1. V_Si near the interface of SiO₂ on strain-relaxed Si₀.₅Ge₀.₅(001), distance into Si₀.₅Ge₀.₅ from interface 2: 8.9 Å, first coordination shell of 2 Ge and 2 Si: r2SCAN meta-GGA (remark: one site in one model; one charge is only metastable; a nearby site is lower; a lower state of another sort isn't counted; the same calculation in HSE06 missed its lab check) (-2/-3) charge transition level above the VBM of Si₀.₅Ge₀.₅ 0.80 eV, (-3/-4) charge transition level above the VBM of Si₀.₅Ge₀.₅ 0.82 eV